Calculated properties

Formula & System & Theory & Remark & Result \\
\hline
OH-terminated α-cristobalite SiO$_2$(101) with 4.9 OH nm⁻² as single silanols & reaction O-H* + Al(iBu)3 → O-Al(iBu)2* + isobutane (first ligand exchange), 1.63 nm² cell & transition-state theory on rev-vdW-DF2//r2SCAN+rVV10 & r2SCAN+rVV10 missed its lab check on barriers & log10 of the rate constant of crossing the barrier in s⁻¹ (from the adsorbed state, 100 °C) 7.4; log10 of the rate constant of crossing the barrier in s⁻¹ (from the adsorbed state, 200 °C) 8.6; log10 of the rate constant of crossing the barrier in s⁻¹ (from the adsorbed state, 300 °C) 9.3; log10 of the rate constant of crossing the barrier in s⁻¹ (from the adsorbed state, 400 °C) 9.9 \\
F/NH-terminated β-Si$_3$N$_4$(0001) (6.0 F/nm², 6.0 NH/nm²) & etch step (*N)SiF3 + HF(g) + H2O(g) → *NH + H2O(g) + SiF4(g) (HF breaking the last Si-N back bond, with H2O as the proton's relay; once the site has reacted with 2 HF), 1.50 nm² cell & transition-state theory on HSE06-D3(BJ)//r2SCAN+rVV10 with a CCSD(T) cluster correction & r2SCAN+rVV10 missed its lab check on barriers & log10 of the rate constant of crossing the barrier in s⁻¹ (from the adsorbed state, 25 °C) -13.3; log10 of the rate constant of crossing the barrier in s⁻¹ (from the adsorbed state, 250 °C) -3.2; log10 of the rate constant of crossing the barrier in s⁻¹ (from the adsorbed state, 600 °C) 2.1 \\
hydrogen-terminated germanium (110) with one Ge-H bond per top-layer atom & etch step (*Ge)(*GeH)2Ge(OH) + H2O(g) + NH3(g) → (*Ge)(*GeH)Ge(OH)2 + *GeH2 + NH3(g) (H2O breaking the Ge-Ge chain bond, with NH3 as the proton's relay), 1.36 nm² cell & transition-state theory on RPBE//r2SCAN+rVV10 & r2SCAN+rVV10 missed its lab check on barriers & log10 of the rate constant of crossing the barrier in s⁻¹ (from the adsorbed state, 25 °C) -27.0; log10 of the rate constant of crossing the barrier in s⁻¹ (from the adsorbed state, 250 °C) -10.5 \\